Simulation summary

PET-OMat-S (machine-learned potential) gives Ba2MnFeO6 [P4/mmm] (remark: without LO-TO splitting) a top zone-centre optical mode of 441 cm⁻¹.
DFT-LDA gives ZnAl2 [P-3m1] (remark: without LO-TO splitting) a top zone-centre optical mode of 276 cm⁻¹.